Within RPBE + a Boltzmann size-effect model, CaIn4Ni (Cmcm, no. 63) (monocrystalline, zero surface specularity, mean over crystallographic orientations) (remark: not checked against measurements; its bulk resistivity comes from a calculation that missed its lab check) is found to have a square-wire resistivity at 295 K and 5 nm linewidth of 51.8 micro-ohm cm, a square-wire resistivity at 295 K and 10 nm linewidth of 34.5 micro-ohm cm, a square-wire resistivity at 295 K and 20 nm linewidth of 25.8 micro-ohm cm and a square-wire resistivity at 295 K and 50 nm linewidth of 20.7 micro-ohm cm.
A chromium-for-boron substitution in cubic AsB (F-43m, no. 216) (lowest-energy configuration for each charge state) was studied in DD-r²SCAN (remark: not checked against measurements), where its relaxation volume (charge state +1, electron reservoir at the VBM) equals 15.8 Å^3, its defect relaxation volume in charge state +1 at EF = E_CBM equals 14.8 Å^3, its rate of change of the formation energy with equibiaxial tensile strain in (001), charge +1, Fermi level at the top of the valence band equals -221 meV/% and its strain derivative of the defect formation energy under uniaxial tension along [110], charge state +1, Fermi level at the VBM equals -108 meV/%.
A complex of a selenium-for-sulfur substitution and the sulfur vacancy in 2H-MoS2 (2H polytype, at the measured lattice, charge 0, atom: Se with 3 Mo at 2.51 to 2.55 Å and 3 S at 3.10 to 3.21 Å, part of the defect) was studied in r²SCAN ΔSCF (remark: such values missed their lab check, which had only other elements), where its ΔEB(Se 3d) relative to Se_S (q = 0) equals -0.02 eV, its initial-state component of the Se 3d XPS chemical shift, referenced to selenium substituting for sulfur in the 0 charge state equals -0.01 eV and its final-state contribution to the Se 3d core-level shift relative to Se on the S site in charge state 0 equals -0.01 eV.
Within r²SCAN on r²SCAN+rVV10 geometries, one Ne atom in SnO2 with an amorphous structure (lowest-energy solute site in one amorphous cell, centred 2.7 Å from the nearest atom of the solute-free host, minimum solute–host separation r(Ne–O) = 2.73 Å) (remark: not checked against measurements; a learned potential made the glass) is found to have an E_sol (vs. free gas, < 0 if bound) of 0.00 eV.
Within r²SCAN+rVV10, the reaction Hf-N + HCl → Hf-Cl + H-N of one molecule with one Hf-N bond in amorphous Hf2Si2O5N2 (at one 2.55 Å bond picked as typical, with the attacked Hf bonded to 3 N and 3 O, and the leaving N to 2 Si and 2 Hf at angles of 94°, 97° and 132° to the bond) (remark: a learned potential made the glass; other bonds change too; the molecule falls apart with no barrier; the attacked bond doesn't fully break; includes a lasting rearrangement of the glass) is found to have a change in zero-point energy on reaction (from the free molecule and the empty glass) of 0.18 eV.
Sn on Si's site next to interstitial Cu in alpha-quartz SiO2 (P3221) (charge 0, spin 1/2, about C1 symmetry, nucleus: O with 1 Si at 1.61 Å, 1 Cu at 1.97 Å and 1 Sn at 2.10 Å, 2.1 Å from the atom with the most spin) was studied in r²SCAN on HSE06 geometries (remark: this charge is never the stable one; the sign means little, as η is near 1), where its electric quadrupole interaction constant eQV_zz/h of O-17 equals -3.90 MHz.
Within PBEsol ΔSCF on r²SCAN+rVV10 geometries, an O atom (bonded to C; O-C 1.16 Å) of intact adsorbed dicobalt hexacarbonyl tert-butylacetylene on clean (100) surface of germanium with p(2×2) ordering of buckled dimers (adsorbate coverage of 0.78 per nm²) (remark: not checked against measurements; partly dissociated, with a bond stretched by over 18%) is found to have a core-level O 1s binding-energy shift (relative to O bonded to C in gaseous CCTBA) of -2.52 eV.
An O atom (neighbours In at 2.14 Å (which has 5 O), In at 2.14 Å (6 O), In at 2.23 Å (6 O), In at 2.30 Å (6 O)) in a-InZnO (In:Zn = 5:1) (non-defective cell, melt-quench realization 6) was studied in r²SCAN ΔSCF (remark: not checked against measurements; a learned potential made the glass), where its ΔEB(O 1s) with respect to the pristine-film O average equals -0.08 eV.
Within DFT-PBEsol, a supported Fe_3 cluster on 1L HfS2 (1T polytype) (most stable configuration found, no reaction with the surface) (remark: the same calculation in r2SCAN+rVV10 missed its lab check; a much lower form may have been missed; rests on an intact structure that is metastable against reacting with the surface; the heaped form may be barely stable, or a saddle) is found to have a detachment energy of one atom to an isolated adatom of 0.05 eV.
Within HSE06-D3(BJ) on r²SCAN+rVV10 geometries, a bilayer of PtSSe (Se-Pt-S from the bottom) on SnS2 sliding from AbC AcB to AbC BaC stacking (sites lettered from the bottom, anions in capitals, strained to a common lattice) (remark: not checked against measurements) is found to have a change in the electrostatic potential step (top vacuum minus bottom vacuum) of -126.1 mV and a switchable 2D sheet polarization (half the size of the change in dipole per area normal to the plane) of 0.558 pC/m.
An In atom (bonded to 5 O at 2.11 to 2.23 Å) in amorphous 5:1:3 indium-gallium-zinc oxide (non-defective cell, melt-quench realization 6) was studied in HSE06 on r²SCAN geometries (remark: such values missed their lab check, which had only other elements; a learned potential made the glass; the sign means little, as η is near 1), where its ¹¹⁵In NQCC (C_Q) equals 177 MHz.
the gas-phase dissociative electron attachment e⁻ + RuH(iPr-amd)(CO)2 → RuH(CO)2 + iPr-amd⁻ (iPr-amd: N,N'-diisopropylacetamidinato) was studied in PBE0-D3(BJ)//ωB97X-D3(BJ) (remark: not checked against measurements), where its thermochemical threshold at 0 K equals 2.40 eV.
Within optB86b-vdW, a bilayer of GaSe-type GaInS2 (S-In-Ga-S from the bottom) on GaSe-type GaInS2 (S-Ga-In-S from the bottom) sliding from AbbA BccB to AbbA CaaC stacking (sites lettered from the bottom, anions in capitals) (remark: not checked against measurements) is found to have an energy per unit length of a shear soliton (FK model) of 0.645 eV/nm, a Frenkel-Kontorova tensile soliton energy of 1.061 eV/nm and a tensile domain wall thickness in the FK model of 6.34 nm.
Within r²SCAN on HSE06 geometries, a cobalt-for-zirconium substitution in monoclinic O2Zr (P21/c, no. 14) (charge +1, spin 2, about C1 symmetry, nucleus: O with 1 Co at 2.02 Å and 3 Zr at 2.17 to 2.51 Å, 2.02 Å from the atom with the most spin) (remark: a lower, rearranged state exists; the ground state is unsure; in a test radical the isotropic part was over 25% off the all-electron value) is found to have an isotropic part of the ¹⁷O hyperfine tensor of -4.23 MHz and a ¹⁷O anisotropic hfi parameter (A∥ − a)/2 of -1.85 MHz.
dual cation-doped m-Hf0.5Zr0.5O2 (P21/c) with Gd on 6.25% and Si on 3.12% of cation sites and charge-compensating vacancies on 1.56% of O sites (fully relaxed, single Zr15Hf14Gd2SiO63 SQS) was studied in DFT-PBEsol (remark: not checked against measurements), where its ⟨ε∞⟩ equals 4.99.
Within DFT-PBEsol, chlorine atoms randomly occupying aluminum lattice sites in Al2Cu (I4/mcm, no. 140) (concentration 18% on the aluminum sublattice, 11.9 per 100 sites overall) (remark: the lattice partly rebuilt itself on relaxing; a cell changed shape, which a film might not allow) is found to have a Fermi-level DOS per atom of 0.29 states/(eV atom).
Within ωB97X-D3(BJ), the gas-phase oxidative addition Pt(CH3)2(cod) + HF → PtH(CH3)2(cod)F (cod: 1,5-cyclooctadiene) is found to have a Hirshfeld charge q_Pt in reactant 1 of 0.36 e, a F–H bond length (reacting bond, second reactant) of 0.93 angstrom, a second-reactant Mayer bond order for the F–H bond that undergoes reaction of 0.97 and a net atomic charge of F in the second reactant from Hirshfeld analysis of -0.22 e.
Within a mean-field microkinetic model on optB88-vdW//rev-vdW-DF2 (worse than guessing on published processes), thermal ALD of W on W(110) using W(CH3)6 and HCOOH (doses: 10 Pa for 2 s then 100 Pa for 10 s, with 5 s purges) (remark: this model missed its lab check; the model has no sink for the precursor's carbon, so any that stays limits growth; saturation is unsure, as dense layers rebuild the surface; no growth of W, with solid C favoured; that may be false, as this functional puts deposition too far uphill) is found to have a net W atom uptake per ALD cycle at 100 °C of 0.00 atoms/nm², a net W atom uptake per ALD cycle at 200 °C of 0.00 atoms/nm² and a net W atom uptake per ALD cycle at 300 °C of 0.00 atoms/nm².
SiF2* → SiF* + F* on Pt(111) was studied in r²SCAN+rVV10//rev-vdW-DF2 (remark: not checked against measurements), where its reaction energy with each species adsorbed separately equals 1.62 eV.
A complex of aluminum at a substitutional site and aluminum at a substitutional site in Si (total magnetic moment 1 μB for q = -1 and 0 μB for q = -2) was studied in HSE06 + one-dimensional multiphonon theory (remark: the pair isn't bound at some charges; other routes probably dominate; such values missed their lab check badly, and real capture can be far faster), where its electron capture cross section by direct multiphonon emission at 300 K for the defect in charge state -1 equals 4.6e-21 cm², its electron capture cross section by direct multiphonon emission at 150 K for the defect in charge state -1 equals 1.9e-21 cm², its electron capture cross section by direct multiphonon emission at 450 K for the defect in charge state -1 equals 6.3e-21 cm², its direct multiphonon rate coefficient for electron capture at T = 300 K into the defect with initial charge q = -1 equals 9.5e-14 cm³/s and its thermal activation energy of σn near 300 K, electron capture at q = -1 equals 0.02 eV.
Within DFT-r2SCAN, an O atom (bonded to 3 In and 1 Zn; 2.88 Å from the defect) at an O vacancy with one H 2.7 Å away (charge -1; as H on metal; the missing O was bonded to 3 In; the metals nearest to the vacant site are Ga at 1.6 Å, In at 2.1 Å, In at 2.1 Å, In at 2.2 Å and In at 3.9 Å) in amorphous In-Ga-Zn oxide (In:Ga:Zn = 10:1:1) (remark: not checked against measurements; a learned potential made the glass; it may ionize in a larger cell; metals trap two of the electrons, and in HSE06 such forms are almost never as stable as charge +1; without the cell's charged background, about 0.2 eV higher per unit of positive charge; with the core hole its sign may differ) is found to have an initial-state O 1s core-level shift (CLS) from the mean O binding energy in the defect-free film of 0.25 eV and a change in the atom's initial-state O 1s binding energy on introducing the defect of -0.02 eV.
Interstitial Rh in wurtzite GaN (P63mc) (charge +2, spin 1/2, about Cs symmetry) was studied in DFT-HSE06, where its spin population summed over all Ga atoms equals 0.04 electrons, its spin population summed over all N atoms equals 0.29 electrons and its spin population summed over all Rh atoms equals 0.67 electrons.
Within r²SCAN + transition-state theory with a kT/h prefactor, a Si dangling bond (backed by two Si and one Ge, a model of the Pb1 centre) near the interface of SiO2 on Si0.75Ge0.25(001) strained to the silicon lattice (1.0 Å into the Si0.75Ge0.25 from interface 1, total charge -1, reaction: Si-H → bare Si + H in a nearby bond) (remark: one path at one site in one model; the products have a lower arrangement; the same calculation in HSE06 missed its lab check) is found to have a log10 kr (s⁻¹, ZPE-corrected, T = 125 °C) of 8.9 and a log10 kr (s⁻¹, ZPE-corrected, T = 400 °C) of 10.8.
Within RPBE on r²SCAN geometries, vacancy-mediated zirconium diffusion in CHf (Fm-3m, no. 225) (occupying the Hf lattice site, associated with a missing Hf atom) (remark: not checked against measurements) is found to have a binding energy of the solute–vacancy pair (positive values mean binding) of 0.05 eV.